Simulation summary

an isolated pair of neutral Si and W atoms, lowest electronic state found, head-on collision, by centre-of-mass energy by scalar-relativistic CCSD(T) (remark: not checked against measurements; lacks spin-orbit coupling, which matters here) → minimum approach distance at an energy of 10 eV 1.518 angstrom, minimum approach distance at an energy of 30 eV 1.303 angstrom, minimum approach distance at an energy of 100 eV 1.037 angstrom
aqueous cleavage of the Si-P bond of SiH2(OH)-PH2 (a cluster model of phosphorus-doped silicon) by F⁻ with NH4⁺, 3 further explicit waters, etchant at 1 mol/L, its parts already together, an alternative to the lowest path found, associative path by ωB97M-V/C-PCM//B3LYP-D4 (remark: this method missed its lab check) → Gibbs free energy barrier at 25 °C (largest rise from the reactants or any preceding minimum) 42.8 kJ mol⁻¹
single Ni atom adsorbed on the Al(111) surface at a biaxial tensile strain of 1.5% by transition-state theory on r2SCAN+rVV10 (remark: not checked against measurements) → jump rate per path along the easiest diffusion direction at 25 °C 9.6e+10 s⁻¹
the reaction 1/3 [CuI]3(g) + 1/4 SiH4(g) → Cu(s) + 1/4 SiI4(g) + 1/2 H2(g) by ωB97M(2) with measured sublimation enthalpies (remark: the same calculation in ωB97M-V missed its lab check) → Δ_rH(298 K) -0.11 eV
bare Rh(111), band of the symmetric C-H stretch of CH3 bonded to In (2 modes per cell) at the reacting site after the step InMe3 → InMe2* + Me*, 1.0 nm² cell by PBEsol (remark: the product may have lower forms) → mean bond distance of the stretching bonds 1.101 angstrom
aminated monoclinic HfO2(001), with 3.8 bridging NH2 and 3.8 bridging OH per nm², then modified (added HCl: 1.9 per nm²), recoil ejection of Cl from the surface, kick along the outward normal to the Cl atom, which has 2 Cl-Hf bonds to the surface and lies 0.96 Å below the highest atom, 1.06 nm² cell at 0 K by r2SCAN molecular dynamics (remark: not checked against measurements; it probably comes clear as an ion, and the cost of making it neutral is counted) → outward E_kin of Cl after escape (estimate for 6.975 eV recoil) 0.01 eV
the reaction CH2OH* → CH2* + OH* on Al/Cu-terminated θ-CuAl2(101) by harmonic transition-state theory on r2SCAN+rVV10//rev-vdW-DF2 (remark: the same calculation in rev-vdW-DF2 missed its lab check on barriers) → 200 °C forward rate constant, log10(k/s⁻¹) 8.0, 300 °C forward rate constant, log10(k/s⁻¹) 9.1, 400 °C forward rate constant, log10(k/s⁻¹) 9.8, log₁₀(k_−1/s⁻¹), reverse step, per site with θ = 1 for each reacting adsorbate, T = 300 °C -3.3
the reaction CH3CH2I* → CH2CH2I* + H* on Ru(0001) precovered with 1.9 (Cp) per nm², 1.59 nm² cell by harmonic transition-state theory on rev-vdW-DF2 (remark: this method missed its lab check on clean surfaces' barriers; any barrier to entering the layer is left out; the saddle is mainly another motion than the bond's breaking; may be too fast, as any rise to the separated fragments isn't counted; a reactant or product has no intact minimum; further bonds break past the saddle) → log10 γ (reaction probability per gas-phase collision with the surface, no blocking by the layer, 300 °C) 0.0
In_2/NH-TiN(111) (full NH layer on the next N sites), unreacted with the surface by PBEsol (remark: the same calculation in r2SCAN+rVV10 missed its lab check; the heaped form may be barely stable, or a saddle; an idealized termination) → E(heaped or upright) − E(flat-lying) 0.96 eV
tetragonal Ru2Al3 (space group I4/mmm), solute Mo atoms, rich limits set by the pure elements or spontaneous vacancies, ignoring other compounds by RPBE on r2SCAN geometries (remark: the same calculation in r2SCAN missed its lab check) → equilibrium E_a for Al-vacancy-assisted diffusion from the ground-state site, Ru-rich 2.51 eV, equilibrium activation energy Q for diffusion via Al vacancies in the Al-rich limit, measured from its lowest-energy site 4.60 eV
interstitial hydrogen near the Si3N4/Si(111) heterointerface, 1.3 Å into the amorphous Si3N4 from interface 2, bonded to 1 N at charge +1, bonded to 1 N at charge -1 by HSE06 (remark: one site in one model; its rebonding leaves an atom further out short of a bond; the H stays a proton, with its electrons on the stack's own atoms; this method missed its lab check) → 29Si isotropic hyperfine interaction at the main spin-bearing atom, charge state 0 -989.9 MHz
wurtzite Al0.67Sc0.33N co-doped with Mg (2.08% of cation sites) and Si (2.08% of cation sites), stress-free, one quasi-random Al30Sc16SiMgN48 cell, uniform polarization reversal through the layered hexagonal structure by HSE06 on r2SCAN+rVV10 geometries (remark: not checked against measurements) → ferroelectric switching energy barrier 82.6 meV per formula unit